{"formula": "SeO + Cl channel of gas-phase SeOCl dissociation", "xc": "r2SCAN-D4//ωB97X-D3(BJ)", "remark": "not checked against measurements", "dissociation energy at 0 K [eV]": 2.40}
{"formula": "amorphous multicomponent oxide with In, Ga and Zn cations in a mole ratio of 3:1:2", "case": "O atom (neighbours Zn at 1.97 Å (which has 3 O), Zn at 1.99 Å (4 O), In at 2.18 Å (6 O), In at 2.26 Å (6 O); 3.05 Å from the defect) at an O vacancy (charge +1; the missing O was bonded to 3 In and 1 Zn; nearest metals Zn at 1.7 Å, In at 2.1 Å, In at 2.4 Å, In at 2.7 Å and In at 3.4 Å)", "xc": "LAK on r2SCAN geometries", "remark": "not checked against measurements; a learned potential made the glass; it may ionize in a larger cell; this form is never the stable one in HSE06", "¹⁷O isotropic hyperfine coupling constant [MHz]": -59.5, "smallest-magnitude principal component of the oxygen-17 hyperfine interaction [MHz]": -50.5, "¹⁷O hyperfine coupling Ayy (intermediate-magnitude principal value) [MHz]": -50.6, "largest-magnitude principal component of the oxygen-17 hyperfine interaction [MHz]": -77.5}
{"formula": "amorphous multicomponent oxide with In, Ga and Zn cations in a mole ratio of 1:1:4", "case": "Zn atom (neighbours O at 1.90, 1.93, 1.96 and 2.07 Å; nearest metal Zn at 3.05 Å; 3.33 Å from the defect) at interstitial H (charge 0; as H on metal; nearest metals Zn at 1.8 Å, Zn at 1.8 Å, Ga at 3.1 Å, In at 3.1 Å and Zn at 3.2 Å)", "xc": "r2SCAN", "remark": "a learned potential made the glass; the structure isn't a minimum in HSE06; this form is never the stable one in HSE06", "s-channel spin population in the atom's projector augmented-wave sphere [electrons]": -0.001, "p component of the local spin magnetization in the PAW sphere [electrons]": -0.001, "nd↑ − nd↓ in the atom's PAW sphere [electrons]": 0.003}
{"formula": "F on O's site in amorphous Ga-Zn oxide (Ga:Zn = 1:5)", "case": "charge +1, as a fluoride ion, with F bonded to Zn at 1.96 Å, Zn at 2.18 Å, Zn at 2.18 Å", "xc": "r2SCAN", "remark": "a learned potential made the glass", "highest harmonic wavenumber of the defect with the host atoms frozen [cm⁻¹]": 354, "net atomic charge of that F from Bader analysis [e]": -0.80}
{"formula": "wurtzite GaN with Mg on 12.5% of the cation sites and Ti on 12.5% of the cation sites", "case": "stress-free, one quasi-random Ga36Mg6Ti6N48 cell, lowest unconstrained path found for polarization reversal in 48 formula units", "xc": "HSE06 on r2SCAN+rVV10 geometries", "calculated band gap Eg (at the transition state) [eV]": 2.94}
{"formula": "Mo3Si", "sg": "Pm-3n", "case": "H_i migration", "xc": "PBEsol on rescaled r2SCAN geometries", "remark": "not checked against measurements", "activation barrier for 3D migration neglecting zero-point vibrational energy [eV]": 0.33, "3D diffusion barrier with r2SCAN zero-point correction [eV]": 0.25}
{"formula": "dissociation of adsorbed TaF4 into TaF3* and F* on Si-terminated TaSi2(10-12)", "xc": "optB88-vdW//rev-vdW-DF2", "remark": "the same calculation in rev-vdW-DF2 missed its lab check; the barrier may be far too high, as the path may not begin at the reactant's lowest pose", "ETS − EIS, with the adsorbed reactant as initial state [eV]": 0.73}
{"formula": "single P atom on a pristine freestanding h-BN monolayer", "xc": "transition-state theory on RPBE-D3(0) on r2SCAN+rVV10 geometries", "remark": "not checked against measurements; bonds of the sheet break open; the guest pulls one of the sheet's atoms from its place; the atom probably desorbs more easily than it passes; assumes that the spin changes freely; rough, by a factor of ten or more; no tunnelling", "base-10 logarithm of the through-sheet barrier-crossing rate in s⁻¹ (from the landing position, 25 °C)": -87.5, "base-10 logarithm of the through-sheet barrier-crossing rate in s⁻¹ (from the landing position, 400 °C)": -33.1}
{"formula": "Al(C2H5)2Cp adsorbed on Al/Co-terminated CoAl(110)", "xc": "rev-vdW-DF2", "ZPE change on adsorption [eV]": -0.03, "q_Bader(ads) [e]": -0.65, "Δφ on adsorption at 1.6 nm² per adsorbate [eV]": -0.64, "top harmonic vibrational frequency of the adsorbed species [cm⁻¹]": 3043}
{"formula": "vacancy-compensated In-doped HfO2 in the antipolar Pbca structure, 18.8% In on cation sites, 4.69% V_O on O sites", "case": "stress-free, one quasi-random Hf26In6O61 cell", "xc": "PBEsol", "remark": "not checked against measurements", "E − E_Pca2_1 [meV per formula unit]": -2.7}
{"formula": "C2H4_ads → CH2CH_ads + H_ads on silicon-terminated tetragonal MoSi2(112)", "xc": "rev-vdW-DF2", "remark": "not checked against measurements", "ΔrE for separately adsorbed species [eV]": 0.19}
{"formula": "MgO", "case": "As dopant on a Mg site (As_Mg), charge +1, no free-carrier scattering", "xc": "HSE06 (partly with r2SCAN force constants) + T-matrix and Boltzmann transport", "remark": "the same calculation in r2SCAN missed its lab check on dopants that give free carriers; the defect's scattering is probably a little low", "number density of defects degrading the 300 K lattice thermal conductivity by 10% [cm^-3]": 4.3e+19, "number density of defects degrading the 300 K lattice thermal conductivity by 50% [cm^-3]": 6.1e+20}